When a one-layer AlInSe2Te sheet isostructural with α-In2Se3, atomic layers Se-Al-Te-In-Se counted from the bottom (the polar form is the one with its fourfold metal below, uniform polarization reversal at fixed lattice, at the transition state) is calculated with r²SCAN+rVV10 (remark: not checked against measurements), the In-Te bond length (4-coordinated In) is 2.74 Å.